| compound | case | theory | Ag-O bond distance to the departing ligand in the reactant complex [Å] | Ag-N bond distance to the departing ligand in the reactant complex [Å] | total Mayer-Wiberg bond order to the leaving ligand | net charge on the dissociating ligand in the undissociated reactant from Bader analysis [e] | vertical bond dissociation energy, electronic energy only [kJ mol⁻¹] |
|---|---|---|---|---|---|---|---|
| gas-phase reaction Ag(dmamp) → Ag + dmamp | dmamp: 1-dimethylamino-2-methyl-2-propoxo | PBE0-D3(BJ) | 2.101 | 2.443 | 0.64 | -0.55 | 224 |